| Compound | Space group | Theory | Result |
|---|---|---|---|
| intermetallic MnPt15Zn4 | No. 123 | r2SCAN | resistivity times mean free path along worst axis 12.4 ×10⁻¹⁶ Ω m²; spin polarisation of current -2 % |
| strontium platinum germanide (Sr3Pt3Ge) | No. 12 | r2SCAN | resistivity times mean free path along worst axis 50.2 ×10⁻¹⁶ Ω m² |
| intermetallic Zr6NiGa2 | No. 189 | r2SCAN | resistivity times mean free path along worst axis 24.6 ×10⁻¹⁶ Ω m²; spin polarisation of current 9 % |
| intermetallic SrPtBi | No. 62 | r²SCAN+rVV10 | resistivity times mean free path along worst axis 36.9 ×10⁻¹⁶ Ω m² |
| intermetallic Zr3CoGa5 | No. 189 | r2SCAN | resistivity times mean free path along worst axis 26.9 ×10⁻¹⁶ Ω m² |
| Y2TiRh4As3 | P-4m2 | r2SCAN | resistivity times mean free path along worst axis 28.5 ×10⁻¹⁶ Ω m² |
| strontium platinum gallium germanide (Sr3PtGa3Ge2) | No. 189 | r2SCAN | resistivity times mean free path along worst axis 48.0 ×10⁻¹⁶ Ω m² |
| intermetallic Zr2Pt2Zn15 | No. 166 | r2SCAN | resistivity times mean free path along worst axis 24.4 ×10⁻¹⁶ Ω m² |
| plutonium cobalt carbide (PuCoC2) | No. 38 | r2SCAN | resistivity times mean free path along worst axis 170 ×10⁻¹⁶ Ω m² |
| intermetallic MgGaSn2 | No. 65 | r2SCAN | resistivity times mean free path along worst axis 9.57 ×10⁻¹⁶ Ω m² |
| intermetallic NiCu3 | No. 123 | r2SCAN | resistivity times mean free path along worst axis 8.57 ×10⁻¹⁶ Ω m² |
| intermetallic TbPt2In | No. 194 | r2SCAN | resistivity times mean free path along worst axis 16.9 ×10⁻¹⁶ Ω m² |
| lanthanum copper zinc germanide (La2Cu3ZnGe4) | No. 115 | r2SCAN | resistivity times mean free path along worst axis 28.0 ×10⁻¹⁶ Ω m² |
| intermetallic Sc4Co3Ga | No. 123 | r2SCAN | resistivity times mean free path along worst axis 15.9 ×10⁻¹⁶ Ω m²; spin polarisation of current 76 % |
| BaSr2Ag2 | P21/m | r2SCAN | resistivity times mean free path along worst axis 34.8 ×10⁻¹⁶ Ω m² |
| intermetallic LaY2Pt | No. 62 | r2SCAN | resistivity times mean free path along worst axis 52.7 ×10⁻¹⁶ Ω m²; spin polarisation of current 3 % |
| silver nickel selenide (AgNi2Se3) | No. 164 | r2SCAN | resistivity times mean free path along worst axis 315 ×10⁻¹⁶ Ω m² |
| lanthanum rhodium platinum phosphide (La2RhPtP2) | No. 187 | r2SCAN | resistivity times mean free path along worst axis 449 ×10⁻¹⁶ Ω m² |
| hexagonal Pt2Si | - | r2SCAN | resistivity times mean free path along worst axis 27.3 ×10⁻¹⁶ Ω m² |
| La2Cu2Al | Immm | r2SCAN | resistivity times mean free path along worst axis 16.5 ×10⁻¹⁶ Ω m² |
| intermetallic BaPdAu11 | No. 12 | r2SCAN | resistivity times mean free path along worst axis 26.4 ×10⁻¹⁶ Ω m² |
| dysprosium rhodium carbide (Dy8Rh5C12) | No. 12 | r2SCAN | resistivity times mean free path along worst axis 63.5 ×10⁻¹⁶ Ω m² |
| Th2Ga | I4/mcm | r2SCAN | resistivity times mean free path along worst axis 16.4 ×10⁻¹⁶ Ω m² |
| intermetallic Y3Mg3Pd2Al | No. 189 | r2SCAN | resistivity times mean free path along worst axis 30.1 ×10⁻¹⁶ Ω m² |
| intermetallic Mg6Zn2Al | No. 71 | r2SCAN | resistivity times mean free path along worst axis 16.2 ×10⁻¹⁶ Ω m² |
| Ca3CuSi3 | C2/m | r2SCAN | resistivity times mean free path along worst axis 87.5 ×10⁻¹⁶ Ω m² |
| intermetallic LaNi2Ag3 | No. 191 | r2SCAN | resistivity times mean free path along worst axis 24.1 ×10⁻¹⁶ Ω m² |
| zirconium rhodium silicide (ZrRh5Si) | No. 123 | r2SCAN | resistivity times mean free path along worst axis 11.9 ×10⁻¹⁶ Ω m² |
| CeMoN3 | Pnma | r2SCAN | resistivity times mean free path along worst axis 17.3 ×10⁻¹⁶ Ω m² |
| intermetallic Sc8NiAu2 | No. 12 | r2SCAN | resistivity times mean free path along worst axis 88.3 ×10⁻¹⁶ Ω m²; spin polarisation of current 71 % |
| intermetallic MgPt6Ga8 | No. 148 | r2SCAN | resistivity times mean free path along worst axis 21.7 ×10⁻¹⁶ Ω m² |
| intermetallic Ba4PdGa | No. 15 | r2SCAN | resistivity times mean free path along worst axis 84.5 ×10⁻¹⁶ Ω m²; spin polarisation of current 3 % |